Simulation summary

At the DFT-LDA level, orthorhombic ordered Cd<sub>0.5</sub>Hg<sub>0.25</sub>Zn<sub>0.25</sub>Se<sub>0.75</sub>S<sub>0.25</sub> [Pmm2] (+1.2% biaxial strain in the (001) plane) shows an E(ε) − E(0) of 1.124 meV/atom and a direction-averaged in-plane stress σ<sub>ip</sub> (positive for tension) of 0.619 GPa.